Simulation summary

Task: estimate the HSE06 result for AgAs2 (001) [P21/c] (11.5 Å thin film) (remark: doubtful: it includes the strain energy of another functional's geometry).
Answer: surface energy σ 0.94 J m⁻²

Task: estimate the HSE06 result for TaCrN (10-10) [P31m] (13.1 Å thin film) (remark: doubtful: it includes the strain energy of another functional's geometry).
Answer: surface energy σ 0.38 J m⁻²